Computed values

When a Zn atom (neighbours O at 1.96, 1.97, 2.01 and 2.02 Å; nearest metal Zn at 2.75 Å; 2.35 Å from the defect) at interstitial H (charge +1; as a hydroxyl; nearest metals Zn at 2.3 Å, In at 2.6 Å, In at 2.7 Å, In at 2.7 Å and In at 2.8 Å) in amorphous indium-zinc oxide (2:1 In:Zn) is calculated with HSE06 on r2SCAN geometries (remark: such values missed their lab check; a learned potential made the glass; the structure isn't a minimum in HSE06), the ⁶⁷Zn NMR quadrupolar coupling parameter C_Q is -16.0 MHz and the electric-field-gradient (EFG) asymmetry η is 0.15.

We ran rev-vdW-DF2 on the bond-breaking step Mo(CH2CHCHCH2)3* → Mo(CH2CHCHCH2)2(CH2CHCHCH)* + hydrogen adatom on molybdenum (110) with a preadsorbed NH density of 9.1 nm⁻² (lateral cell area: 1.75 nm²) (remark: this method missed its lab check on clean surfaces' barriers; the layer has a lower arrangement that the search missed; the barrier may be too low, as DFT didn't follow the whole path; any barrier to entering the layer is left out) and found that its ETS relative to the gas-phase reactant is -0.46 eV.

When the Si(NH2)2(OH)-NHSiH3 + H3O⁺ acid hydrolysis reaction in water (Si–N cleavage, silicon nitride cluster model) (1 M etchant, 2 more waters treated explicitly, associative channel) is calculated with ωB97M-V/SMD//B3LYP-D4 (remark: this method missed its lab check), the ΔE(IM3, adduct) relative to separated reactants is -123.2 kJ/mol, the ΔE_elec(TS4), 2 H transfers, referenced to separated reactants is -91.1 kJ/mol, the electronic energy of the adduct formed as the fourth intermediate, taking the reactants at infinite separation as zero is -172.6 kJ/mol, the relative electronic energy of the Si–N bond-breaking transition state TS5 (separated reactants as zero) is -149.2 kJ/mol and the ΔEel(separated reactants → product complex) is -195.2 kJ/mol.

When an isolated 0.66 nm thick (100) slab of CoSi (cobalt monosilicide) (space group P213, cubic) (12-atomic-layer slab, both sides Co/Si-terminated and cleaved 0.87 Å above the next Co/Si plane, top side covered by an ordered Cl overlayer (5.2 atoms nm⁻²), at 300 K, current parallel to the less conductive in-plane <100> axis) is calculated with PBEsol on rescaled r2SCAN geometries (remark: not checked against measurements; a lower magnetic state may have been missed; functionals differ widely on its moments), the ballistic electrical conductance per unit transverse length is 2.81 G₀/nm, the Sharvin conductance per unit area is 0.331 ×10¹⁵ S/m², the (G_bal/A)/(G_bal/A)_bulk is 4.37, the σ/σ_bulk (same constant τ) is 3.02, the G↑/(G↑ + G↓) in the ballistic limit (↑ = majority spin) is 48 % and the G_bal/G_bal,clean along the same crystal direction is 0.817.

We ran HSE06 on r2SCAN+rVV10 geometries on antiferroelectric orthorhombic (Pbca) Hf0.5Zr0.5O2 doped with carbon at 3.12% of the anion sites and compensated by vacancies at 3.12% of the oxygen sites (zero stress, one Hf16Zr16C2O60 special quasirandom structure (SQS)) (remark: not checked against measurements) and found that its theoretical electronic band gap (counting any defect levels) is 3.28 eV.

We ran B3LYP-D4/C-PCM on the intermediate in aqueous H2F3⁻ etching of the Si-N bond of Si(NHSiH3)2(NH2)-NH2, a silicon nitride cluster model (3 further explicit waters, etchant at 1 mol/L, associative path; at this point: adduct) and found that its Si–N distance to the leaving group is 1.991 Å, its Si–F distance to the incoming group is 1.740 Å and its ∠(new bond, bond to LG) is 180 degrees.

When Ti(OH)2Cl2 + H2O → Ti(OH)3Cl + HCl (gas-phase protonolysis) is calculated with PBE0-D3(BJ)//ωB97X-D3(BJ) (remark: the same calculation in ωB97M-V missed its lab check on activation energies; the saddle lies below the separated products), the Δ‡H at 298 K (singlet PES, referenced to separated reactants) is 20.6 kJ/mol.

When the reaction Mo(Cp)* + H* → Mo* + CpH* on Mo/N-terminated β-Mo2N(001) is calculated with r2SCAN+rVV10//rev-vdW-DF2 (remark: the same calculation in rev-vdW-DF2 missed its lab check; a lower minimum lies just before the saddle; only an estimate, as no saddle converged), the reaction barrier referenced to the separately adsorbed reactants is 1.74 eV.

We ran harmonic transition-state theory on RPBE//rev-vdW-DF2 on the reaction Rh(acac)(cod)* → Rh(cyclo[CCH2CH2CHCHCH2CH2CH])(acac)* + H* on Rh(211) precovered with 7.3 CO per nm² (1.78 nm² cell, acac: acetylacetonate, cod: 1,5-cyclooctadiene) (remark: may be too fast, as any rise to the separated fragments isn't counted) and found that its log10 of the probability of reaction per impinging gas molecule at 300 °C, provided the layer does not block it is -35.3.

We ran r2SCAN+rVV10 on a Si dangling-bond site (neighbours: two O, one Ge) near the SiO2-on-Ge(001) interface (1.1 Å into the amorphous SiO2 from interface 2, total charge 0, reaction: Si• + H2 → Si-H + H) (remark: one path at one site in one model; the bonds that change differ from those named; an end point may not be fully relaxed; the same calculation in HSE06 missed its lab check) and found that its ΔE_rxn (separated reactants → separated products) is 0.87 eV.

When the complex formed by a N dopant on an O site and an Al dopant on an Y site in cubic yttrium oxide (space group Ia-3, cubic) (charge state +3, at the Y site coordinated by 6 O at 2.25–2.33 Å) is calculated with r2SCAN meta-GGA, the Bader partial charge q on one yttrium atom lying 3.4 Å from the defect center is 2.18 e, the Bader partial charge q on one yttrium atom lying 3.6 Å from the defect center is 2.17 e, the Bader partial charge q on one oxygen atom lying 3.6 Å from the defect center is -1.48 e, the 2-atom average of the Y net atomic charge (Bader) at 3.7 Å from the defect center is 2.21 e, the Bader partial charge q on one oxygen atom lying 3.9 Å from the defect center is -1.46 e and the Bader partial charge q on one oxygen atom lying 4.1 Å from the defect center is -1.48 e.

When the conversion of adsorbed CH3C and adsorbed oxygen into adsorbed CH2C and adsorbed OH on Ir(100) is calculated with optB88-vdW//rev-vdW-DF2 (remark: the same calculation in rev-vdW-DF2 missed its lab check), the reaction barrier referenced to the separately adsorbed reactants is 0.90 eV.

When oxygen vacancy near the a-La2O3/a-HfO2 interface (4-coordinated site (all La) in amorphous La2O3, 4.5 Å away from interface 2) is calculated with TASK (remark: one site in one model; the glass itself may hold the carrier; the same calculation in HSE06 missed its lab check), the (+1/0) charge transition level above the VBM of amorphous La2O3 is 4.06 eV.

When monolayer SiGeSeTe in the SnS structure (Si, Se above, Ge, Te below) (homogeneous switching at fixed cell) is calculated with r2SCAN+rVV10 (remark: not checked against measurements; the gap closes away from the polar form, so it's sensitive to the k-mesh), the polarisation switching barrier is 513.95 meV per 4-atom cell.

When an O atom (bonded to 1 In, 1 Ga and 2 Zn; 3.19 Å from the defect) at an O vacancy holding one H (charge +1; as H on metal; the missing O was bonded to 2 In, 1 Ga and 1 Zn; nearest metals Ga at 1.7 Å, In at 2.2 Å, In at 2.5 Å, Zn at 2.5 Å and Ga at 3.2 Å) in amorphous mixed oxide of indium, gallium and zinc in the atomic proportions 2:1:3 is calculated with HSE06 on r2SCAN geometries (remark: such values missed their lab check; a learned potential made the glass), the ¹⁷O quadrupole coupling constant (C_Q) is 1.91 MHz.

We ran HSE06 + one-dimensional multiphonon theory on a P dopant on a S site in zinc-blende ZnS (μ_tot(q = +3) = 0 μB, μ_tot(q = +2) = 1 μB) (remark: it has rearranged away from the named sites; one charge is never the lowest (negative U); one vibration describes it poorly; from an extrapolated curve; other routes probably dominate; such values missed their lab check badly, and real capture can be far faster) and found that its direct multiphonon electron capture cross-section at 300 K, charge state +3 is 5.6e-19 cm², its direct multiphonon electron capture cross-section at 150 K, charge state +3 is 5.1e-20 cm², its direct multiphonon electron capture cross-section at 450 K, charge state +3 is 4.2e-18 cm², its electron trapping coefficient at 300 K via direct multiphonon emission, trap charge state +3 prior to capture is 1.5e-11 cm³/s and its local Arrhenius activation energy of the electron-capture cross-section σn at about 300 K, trap charge +3 before capture is 0.12 eV.

When a single Ta adatom on Ti(0001) under 3% of biaxial tension is calculated with transition-state theory on PBEsol (remark: not checked against measurements; functionals disagree on its spin; the prefactor is assumed, and may be tenfold off; only a scale, as the barrier is under 3 kT), the single-path hopping rate in the most favorable direction at 100 °C is 5.9e+11 s⁻¹, the single-path hopping rate in the most favorable direction at 250 °C is 1.7e+12 s⁻¹ and the single-path hopping rate in the most favorable direction at 400 °C is 3.4e+12 s⁻¹.

When the V_O + 2H defect close to the a-HfO2/1L-MoS2 interface (within non-crystalline HfO2, 1.1 Å from interface no. 1) is calculated with r2SCAN+rVV10 (remark: one site in one model; the defect moves or rebonds away from this site; a lower structure may be missing; not checked against measurements), the total binding energy with respect to 2 isolated H atoms (positive = stable), with the charge state held at +2 is 4.46 eV and the binding energy (positive if bound) relative to 2 free H atoms (Fermi level at the CBM of monolayer MoS2) is 4.46 eV.

When a Cl atom (in Cl3HOW; bonded to W; one of 3 alike) of the adsorbed product of the step O-WCl4* + H2O → O-WCl3(OH)* + HCl (earlier: WCl5 binds at O-H and loses Cl as HCl) on hydroxylated (0001) surface of α-Al2O3 with a bridging OH density of 15.3 nm⁻² (adsorbate coverage of 0.73 per nm²) is calculated with r2SCAN ΔSCF on r2SCAN+rVV10 geometries (remark: its lab check passed, but had no case like this; the product may have lower forms), the binding energy Eb of the chlorine 2p3/2 level with respect to the vacuum level of the surface without adsorbates (calibrated to one measured line) is 202.14 eV.

When an O atom (bonded to 2 In and 2 Ga; to 2 In and 1 Ga without the defect; 3.02 Å from the defect) at an O vacancy (charge +2; the missing O was bonded to 1 In and 2 Ga; nearest metals Ga at 2.1 Å, Ga at 2.2 Å, In at 2.9 Å, In at 3.3 Å and Ga at 3.4 Å) in amorphous indium-gallium oxide (1:2 In:Ga) is calculated with HSE06 on r2SCAN geometries (remark: such values missed their lab check; a learned potential made the glass), the ¹⁷O quadrupole coupling constant (C_Q) is 2.00 MHz.

When a Si atom (bonded to H and 3 N, and to O of the surface) of intact adsorbed SiH(NMe2)3 on HfO2(-111) (monoclinic, clean surface) (adsorbate coverage of 0.76 per nm²) is calculated with PBEsol ΔSCF on r2SCAN+rVV10 geometries (remark: its lab check passed, but had no case like this), the binding energy Eb of the silicon 2p3/2 level with respect to the vacuum level of the surface without adsorbates (calibrated to one measured line) is 106.78 eV.

We ran rev-vdW-DF2 on subsurface interstitial H under the Ru(10-10) surface (the most weakly bound atom of an adsorbed layer of 14.4 H atoms/nm² (10 per cell), with the others left on the surface, most stable site up to 2.15 Å deep) (remark: this method missed its lab check on pure metals) and found that its energy relative to the H adatom is 0.82 eV.

We ran r2SCAN molecular dynamics on a recoiling Al atom in AlSb (space group F-43m) (bonded to 4 Sb, 144-atom cell at 0 K, kicked along [-1 -0.72 0.65], 11° from pointing at a bonded neighbour, on a line that passes 0.5 Å from the Sb atom 2.6 Å ahead, one trajectory after a recoil of 18.8 eV) and found that its final N_vac(Al) is 1, its final N_vac(Sb) is 0.00, its residual misplaced atom count (interstitial, shifted or anti-site) is 1, its number of same-species replacements is 0.00 and its final PKA displacement is 4.9 Å.

When a Co dopant on a La site in A-lanthanum oxide (charge +2, spin 3, about Cs symmetry, nucleus: Co with 4 O at 1.79 to 1.84 Å, part of the defect and with the most spin) is calculated with HSE06 hybrid DFT (remark: not checked against measurements; a lower, rearranged state exists), the quadrupolar coupling constant CQ of ⁵⁹Co is 67.5 MHz and the EFG asymmetry (Vxx − Vyy)/Vzz is 0.10.

When a Zn atom (bonded to 5 O; 3.66 Å from the defect) at interstitial H (charge -1; as H on metal; nearest metals In at 1.8 Å, In at 2.1 Å, In at 2.8 Å, In at 3.1 Å and In at 3.2 Å) in amorphous In-Zn oxide (In:Zn = 5:1) is calculated with r2SCAN meta-GGA (remark: not checked against measurements; a learned potential made the glass; usually not the lowest form at this charge; without the cell's charged background, about 0.2 eV higher per unit of positive charge; with the core hole its sign may differ), the initial-state Zn 1s core-level shift (CLS) from the mean Zn binding energy in the defect-free film is -0.07 eV and the defect-induced initial-state shift in the Zn 1s binding energy of the same atom is -0.03 eV.

We ran DFT (PBEsol) on the band of the Si-N stretch of NH2 bonded to Hf and Si (3 modes per cell) at the reacting site before the step N-H* + N-Hf(NH2)3* → (N)2Hf(NH2)2* + NH3 (earlier: HfCl4 binds at N-H and loses Cl as HCl, then NH3 replaces the grafted group's Cl with NH2, releasing HCl (three times)) on β-Si3N4(0001) with 6.0 NH2 and 6.0 NH per nm² (1.5 nm² cell) (remark: not checked against measurements) and found that its IIR per cell (E ⊥ surface) is 13 km/mol.

We ran HISS on chlorine incorporated in place of oxygen in the amorphous In2O3 network (remark: a learned potential made the glass; not checked against measurements; a lower hop is often missed; one hop doesn't show how mobile it is) and found that its standard deviation over sites of the lowest single-hop barrier for Cl migration, charge +1 is 0.35 eV.

We ran RPBE//rev-vdW-DF2 on PF_ads → F_ads + P_ads on RuAl(110), Al/Ru-terminated and found that its forward barrier Ea,fwd, referenced to the adsorbed reactant is 0.11 eV.

We ran PBEsol on r2SCAN geometries on Mn on Ir's site in IrSi (space group Pnma) (rich limits set by the pure elements or spontaneous vacancies, ignoring other compounds) (remark: not checked against measurements) and found that its heat of solution of bulk manganese at the Ir-rich limit is 0.68 eV and its heat of solution of bulk manganese at the Si-rich limit is -0.77 eV.

We ran LAK on r2SCAN geometries on an O atom (bonded to 3 Ga and 1 Zn; 3.72 Å from the defect) at an O vacancy holding two H (charge +2; as one H on metal and a hydroxyl; the missing O was bonded to 2 Ga and 1 Zn; nearest metals Ga at 1.7 Å, Ga at 1.9 Å, Zn at 2.3 Å, Zn at 2.7 Å and Ga at 3.4 Å) in amorphous gallium-zinc oxide (1:1 Ga:Zn) (remark: such values missed their lab check; a learned potential made the glass) and found that its ¹⁷O quadrupole coupling constant (C_Q) is 3.79 MHz.

When a Zn atom (bonded to 4 O; 2.59 Å from the defect) at interstitial H (charge +1; as a hydroxyl; nearest metals Ga at 2.4 Å, Ga at 2.5 Å, Zn at 2.6 Å, Zn at 2.7 Å and Ga at 2.9 Å) in amorphous mixed oxide of indium, gallium and zinc in the atomic proportions 1:3:6 is calculated with r2SCAN meta-GGA (remark: not checked against measurements; a learned potential made the glass; without the cell's charged background, about 0.2 eV higher per unit of positive charge; with the core hole its sign may differ), the initial-state Zn 1s core-level shift (CLS) from the mean Zn binding energy in the defect-free film is 0.04 eV and the defect-induced initial-state shift in the Zn 1s binding energy of the same atom is 0.31 eV.

We ran rev-vdW-DF2 on a parallel bilayer of CdI2-type ZnBr2 on ZrSe2 sliding from AbC AbC to AbC BcA stacking (stacking sequence read from the bottom up, capital letters denote anions, lattice-matched by strain) (remark: not checked against measurements; sensitive to the choice of valence shells) and found that its AbC AbC-stacked interlayer binding energy is 16.31 meV/Å^2, its sliding barrier out of AbC AbC stacking is 20.37 meV per unit cell, its areal sliding energy barrier out of AbC AbC stacking is 1.665 meV/Å^2, its ΔE_slide out of AbC BcA stacking is 6.78 meV per unit cell and its peak sliding shear stress from the AbC AbC stacking configuration is 333 MPa.